First-principles data

formula, symmetry, system, functional, remark, result
CoNiAl2, "P4/mmm, tetragonal", on the lattice of CoNiZn2, DFT (r2SCAN), -, net magnetic moment μ 0.25 μB per atom
Ca4As2BrI, "R-3m, rhombohedral", +1.5% shear strain between [11-20] and [1-100], DFT (r2SCAN), -, "lowest Γ-point phonon frequency excluding acoustic modes (imaginary reported as negative) 41.95 cm^-1; orientationally averaged electronic relative permittivity εr,∞ 5.453; direction-averaged n(0) 2.335"
MgPb3SnS5, "R3m, rhombohedral", -, PET-OMAD-S (machine-learned potential), -, modulus of rigidity (Hill average) 28.48 GPa; VRH-averaged elastic modulus E 73.39 GPa; stiffness matrix element C11 87.02 GPa; stiffness matrix element C12 34.75 GPa; stiffness matrix element C13 46.91 GPa; stiffness matrix element C33 91.42 GPa
OsGa, "Pm-3m, cubic", -, DFT (PBEsol), without LO-TO splitting, highest Γ-point phonon frequency 208 cm^-1
Be3ZnS2Se2, "R3m, rhombohedral", -, DFT (r2SCAN), without LO-TO splitting, highest Γ-point phonon frequency 612 cm^-1
A15 V3Ga, -, -3% biaxial strain in the (001) plane, DFT-LDA, -, V/N 12.5 A^3/atom
GaAl4P5, "R3m, rhombohedral", -, HSE06+BSE, -, n at 589 nm including e–h interaction 3.199
Cs2Te5, "C2/m, monoclinic", -, DFT (r2SCAN), -, "lowest Γ-point phonon frequency excluding acoustic modes (imaginary reported as negative) 32.63 cm^-1; κl,avg (300 K) 0.519 W/(m K); isotropic average of the lattice thermal conductivity tensor at 300 K in the absence of isotopic disorder 0.521 W/(m K)"